scalar-relativistic CCSD(T) run on an isolated pair of neutral P and Cd atoms, lowest electronic state found, head-on collision, by centre-of-mass energy (remark: not checked against measurements; less sure, as one determinant describes the pair poorly) finished: distance of closest approach (at 1000 eV) = 0.551 Å